According to r2SCAN+SOC, a (10-10) slab of BaIrRh2In4 [R-3m, rhombohedral] (6.5 Å film) (remark: doubtful: it includes the strain energy of another functional's geometry) has a surface energy γ of 1.19 J m-2.

At the HSE06 level, a (101) slab of Hf2Ge [I4/mcm, tetragonal] (10.2 Å film) (remark: doubtful: it includes the strain energy of another functional's geometry) shows a surface energy γ of 2.18 J m-2.

At the r2SCAN level, the (110) surface of Pt4Au5 [I4/mmm] (12.1 Å film) shows a surface energy γ of 1.74 J m-2.

At the HISS level, a (100) slab of FeCoHfSi2 [I-4m2, tetragonal] (7.5 Å film) (remark: doubtful: it includes the strain energy of another functional's geometry) shows a surface energy γ of 3.08 J m-2.

At the r2SCAN+SOC level, a (100) slab of LaIr2In2 [I4/mmm, tetragonal] (4.3 Å film) (remark: doubtful: it includes the strain energy of another functional's geometry) shows a surface energy γ of 1.09 J m-2.

According to PBEsol, a (11-20) slab of LiLuTe2 [R-3m, rhombohedral] (10.5 Å film) has a surface energy γ of 0.69 J m-2.

At the PBEsol level, the (10-10) surface of MgHf2Pt4Zn [R-3m] (5.2 Å film) shows a surface energy γ of 1.50 J m-2.

According to BEEF-vdW, the (10-10) surface of Ru5Ni [R32] (5.3 Å film) (remark: doubtful: it includes the strain energy of another functional's geometry) has a surface energy γ of 3.13 J m-2.

At the PBEsol level, the (100) surface of MgGa2GeN4 [I-42m] (11.4 Å film) shows a surface energy γ of 3.12 J m-2.

According to PBEsol, the (110) surface of Heusler YAu2In [Fm-3m] (4.9 Å film) has a surface energy γ of 1.06 J m-2.

At the PET-OMAD-S (machine-learned potential) level, a (101) slab of BaMg2Bi2 [I4/mmm, tetragonal] (13.2 Å film) shows a surface energy γ of 0.49 J m-2.

At the optB88-vdW level, a (110) slab of rock salt gallium mononitride (13.4 Å film) (remark: doubtful: it includes the strain energy of another functional's geometry) shows a surface energy γ of 1.83 J m-2.